Simulation summary

Task: estimate the PBEsol result for HfGeSi₂O₈ (Cmm2).
Answer: computed band gap 2.6 eV

Q: What does r2SCAN give for YSc₆InN₈ (Cmmm) (+4.5% biaxial (001) strain at constant perpendicular cell length)?
A: The computed band gap is 0.8 eV.

Q: What does LDA give for Pb₄Hg₄S₇Se (Cm) (constrained to the Pb₄Cd₄S₇Se lattice)?
A: The computed band gap is 0.9 eV.

Task: estimate the LAK result for W3MoC4 (Amm2) (+2.25% uniaxial strain along [100]).
Answer: computed band gap 0.0 eV

Q: What does r2SCAN give for Be4TeO7 (F-43m)?
A: The computed band gap is 2.2 eV.

Q: What does r2SCAN+rVV10 give for Zr5AsPTe4 (R3m)?
A: The computed band gap is 0.0 eV.

Task: estimate the AM05 result for Zr₂TiMoN₄ (I4̄m2) (biaxially strained by +2% in the (001) plane).
Answer: computed band gap 0.0 eV

Task: estimate the SCAN result for ordered Sc₀.₆In₀.₄N (R3̄m).
Answer: computed band gap 1.6 eV